Calculated properties

When Co$_{2}$GeSi (space group Pmn2$_{1}$) is calculated with GGA-PBEsol, the magnetization M is 0.13 μB/atom. When TaVP2 (space group P4/mmm) is calculated with r²SCAN (remark: not the ground state), the magnetization M is 0.55 μB/atom. When Fe6CoPdNi2 (space group P4mm) (-3% uniaxial strain along [100]) is calculated with GGA-PBEsol, the magnetization M is 1.87 μB/atom. When VNiSi (space group F-43m) is calculated with HSEsol, the magnetization M is 0.33 μB/atom. We ran revPBE on LaMnAu2 (space group P4/mmm) and found that its magnetization M is 1.04 μB/atom. When LiRu3Si2 (space group P6/mmm) is calculated with r²SCAN, the magnetization M is 0.40 μB/atom. When MnTe (space group P6$_{3}$/mmc) (under 4 GPa) is calculated with GGA-PBE, the magnetization M is 0.00 μB/atom. We ran GGA-PBE on EuSiSb$_{2}$ (space group P3m1) and found that its magnetization M is 1.95 μB/atom. We ran GGA-PBEsol on SnGaFe$_{6}$ (space group P-6m2) (alternating spin-up and spin-down (0001) planes) and found that its magnetization M is 0.05 μB/atom. We ran GGA-PBEsol on Sr2HfRuO6 (space group P4/mcc) and found that its magnetization M is 0.20 μB/atom. When a freestanding sheet of CrCoS$_{2}$Br$_{2}$ is calculated with GGA-PBEsol, the magnetization M is 0.49 μB/atom. We ran GGA-PBE on Mn$_{3}$Se$_{2}$Te (space group P3m1) and found that its magnetization M is 1.57 μB/atom.